First-principles data

At the r2SCAN meta-GGA level, BaCuS3Sc (Cmcm, no. 63) shows a ρ of 4.42 g cm⁻³, a signed distance to the hull of all other phases (positive above) of -67 meV atom⁻¹ and a cohesive energy of 5.02 eV/atom.
According to r2SCAN meta-GGA, yttrium zirconate (P-1, no. 2) has a magnetization M of 0.00 Bohr magnetons per atom.
At the Boltzmann equation in PET-MAD, on a structure that the potential relaxed and DFT didn't level, LaNb3O6 (P-62m, no. 189) (temperature: 300) shows a directionally averaged lattice contribution to the thermal conductivity at 300 K (MLFF + BTE) of 24.77 W m⁻¹ K⁻¹, a κ_L along the highest-κ_L direction (BTE, MLIP, 300 K) of 31.37 W m⁻¹ K⁻¹, a lowest directional lattice thermal conductivity at 300 K from the Boltzmann transport equation with a machine-learning interatomic potential of 11.58 W m⁻¹ K⁻¹, a max/min LTC anisotropy at 300 K (MLIP-BTE) of 2.71, an average isotopically pure lattice thermal conductivity at 300 K (BTE, machine-learning potential) of 24.81 W m⁻¹ K⁻¹ and an average fractional linewidth Γ/ω at T = 300 K from the phonon BTE with an ML potential of 0.48 %.
At the r2SCAN meta-GGA level, AgZn3 (P63/mmc, no. 194) shows an atomic volume of 14.8 Å³/atom.
At the r²SCAN+rVV10 level, Al2In2SnTe4 (C2, no. 5) shows a magnetization M of 0.00 Bohr magnetons per atom.
According to r2SCAN meta-GGA, Fe2Pd3 (Cmcm, no. 63) has a formation energy of -0.11 eV/atom.
At the r²SCAN, from the optical spectrum level, In2Ir (Fddd, no. 70) shows an intraband plasma energy ħω_p of 4.63 eV.
At the r2SCAN meta-GGA level, MgPo (R-3m) shows a ρ of 6.71 g cm⁻³, a signed distance to the hull of all other phases (positive above) of 55 meV atom⁻¹ and a cohesive energy of 2.66 eV/atom. Experimentally, MgPo (NiAs type, P63/mmc) has a density of 6.7 g/cm³ (calculated from lattice parameters).